Task: estimate the r²SCAN result for ZrRuAl3 [Pm-3m, #221].
Answer: zz component of the Zr electric-field-gradient tensor in its principal axis system 11.9 ×10²¹ V/m², asymmetry parameter η of the Zr EFG tensor 0.00, abs(C_Q) for Zr 50.7 MHz, highest nuclear quadrupole resonance frequency of zirconium 15.2 MHz, zz component of the Ru electric-field-gradient tensor in its principal axis system 3.36 ×10²¹ V/m² and asymmetry parameter η of the Ru EFG tensor 0.00

Q: What does r²SCAN give for GdNi2GeSi [I4mm, #107]?
A: The zz component of the Gd electric-field-gradient tensor in its principal axis system is -1.57 ×10²¹ V/m², the asymmetry parameter η of the Gd EFG tensor is 0.00, the abs(C_Q) for Gd is 48.2 MHz, the highest nuclear quadrupole resonance frequency of gadolinium is 24.1 MHz, the zz component of the Ni electric-field-gradient tensor in its principal axis system is -0.33 ×10²¹ V/m² and the asymmetry parameter η of the Ni EFG tensor is 0.74.

Task: estimate the r²SCAN result for YPdF6 [P-1, #2].
Answer: zz component of the Y electric-field-gradient tensor in its principal axis system -8.20 ×10²¹ V/m² and asymmetry parameter η of the Y EFG tensor 0.09

Task: estimate the r²SCAN result for La(CN2)Cl [P2_1/m, #11].
Answer: zz component of the Cl electric-field-gradient tensor in its principal axis system 2.30 ×10²¹ V/m², asymmetry parameter η of the Cl EFG tensor 0.88, abs(C_Q) for Cl 4.55 MHz and highest nuclear quadrupole resonance frequency of chlorine 2.55 MHz

Q: What does r²SCAN give for BaAlGe3 [Fmm2]?
A: The zz component of the Ba electric-field-gradient tensor in its principal axis system is -2.71 ×10²¹ V/m², the asymmetry parameter η of the Ba EFG tensor is 0.28, the abs(C_Q) for Ba is 15.4 MHz, the highest nuclear quadrupole resonance frequency of barium is 7.82 MHz, the zz component of the Al electric-field-gradient tensor in its principal axis system is -0.11 ×10²¹ V/m² and the asymmetry parameter η of the Al EFG tensor is 0.81.

Q: What does r²SCAN give for LaPd2Cu3 [P6/mmm, #191]?
A: The zz component of the La electric-field-gradient tensor in its principal axis system is 13.2 ×10²¹ V/m², the asymmetry parameter η of the La EFG tensor is 0.00, the abs(C_Q) for La is 65.8 MHz, the highest nuclear quadrupole resonance frequency of lanthanum is 14.1 MHz, the zz component of the Pd electric-field-gradient tensor in its principal axis system is -8.59 ×10²¹ V/m² and the asymmetry parameter η of the Pd EFG tensor is 0.00.

Q: What does r²SCAN give for BaIr12B6 [R-3m, #166]?
A: The zz component of the Ba electric-field-gradient tensor in its principal axis system is -5.40 ×10²¹ V/m², the asymmetry parameter η of the Ba EFG tensor is 0.00, the abs(C_Q) for Ba is 30.8 MHz, the highest nuclear quadrupole resonance frequency of barium is 15.4 MHz, the zz component of the B electric-field-gradient tensor in its principal axis system is -0.50 ×10²¹ V/m² and the asymmetry parameter η of the B EFG tensor is 0.86.

Task: estimate the r2SCAN+rVV10 result for Cs2LiAsBr6 [Fm-3m, #225].
Answer: zz component of the Cs electric-field-gradient tensor in its principal axis system 0.00 ×10²¹ V/m², zz component of the Li electric-field-gradient tensor in its principal axis system 0.00 ×10²¹ V/m², zz component of the As electric-field-gradient tensor in its principal axis system 0.00 ×10²¹ V/m², zz component of the Br electric-field-gradient tensor in its principal axis system 32.7 ×10²¹ V/m², asymmetry parameter η of the Br EFG tensor 0.00 and abs(C_Q) for Br 244 MHz

Q: What does r²SCAN give for K3Ce2NpN6 [C2/m, #12]?
A: The zz component of the Ce electric-field-gradient tensor in its principal axis system is 32.3 ×10²¹ V/m², the asymmetry parameter η of the Ce EFG tensor is 0.01, the zz component of the Np electric-field-gradient tensor in its principal axis system is 67.7 ×10²¹ V/m² and the asymmetry parameter η of the Np EFG tensor is 0.01.

Q: What does r²SCAN give for Ra2CePtO6 [Fm-3m, #225]?
A: The zz component of the Ra electric-field-gradient tensor in its principal axis system is 0.00 ×10²¹ V/m², the zz component of the Ce electric-field-gradient tensor in its principal axis system is 0.00 ×10²¹ V/m², the zz component of the Pt electric-field-gradient tensor in its principal axis system is 0.00 ×10²¹ V/m², the zz component of the O electric-field-gradient tensor in its principal axis system is 10.5 ×10²¹ V/m², the asymmetry parameter η of the O EFG tensor is 0.00 and the abs(C_Q) for O is 6.48 MHz.

Task: estimate the r2SCAN+U+rVV10 result for CuFeI4 [I-4, #82].
Answer: zz component of the Cu electric-field-gradient tensor in its principal axis system -0.90 ×10²¹ V/m², asymmetry parameter η of the Cu EFG tensor 0.00, abs(C_Q) for Cu 4.79 MHz, highest nuclear quadrupole resonance frequency of copper 2.40 MHz, zz component of the Fe electric-field-gradient tensor in its principal axis system 1.86 ×10²¹ V/m² and asymmetry parameter η of the Fe EFG tensor 0.00

Q: What does r²SCAN give for CaAc2Si2 [P4/mbm, #127]?
A: The zz component of the Ca electric-field-gradient tensor in its principal axis system is 0.88 ×10²¹ V/m², the asymmetry parameter η of the Ca EFG tensor is 0.00, the abs(C_Q) for Ca is 0.870 MHz, the highest nuclear quadrupole resonance frequency of calcium is 0.186 MHz, the zz component of the Ac electric-field-gradient tensor in its principal axis system is 23.3 ×10²¹ V/m² and the asymmetry parameter η of the Ac EFG tensor is 0.15.